Simulation summary

crystal, case, theory, remark, transition level above valence band of β-Ga2O3 (+1/0) [eV], transition level below conduction band of β-Ga2O3 (+1/0) [eV], transition level above valence band of amorphous Al2O3 (+1/0) [eV], transition level below conduction band of amorphous Al2O3 (+1/0) [eV], transition level above valence band of β-Ga2O3 (+1/-1) [eV], transition level below conduction band of β-Ga2O3 (+1/-1) [eV]
interstitial H near the β-Ga2O3(-201)/a-Al2O3 interface, "0.2 Å into the β-Ga2O3 from interface 1, bonded to 1 O at charge +1, bonded to 3 Al at charge -1", HSE06 hybrid DFT, one site in one model; one charge is only metastable; this method missed its lab check, 5.90, -1.71, 5.22, 0.22, 4.34, -0.14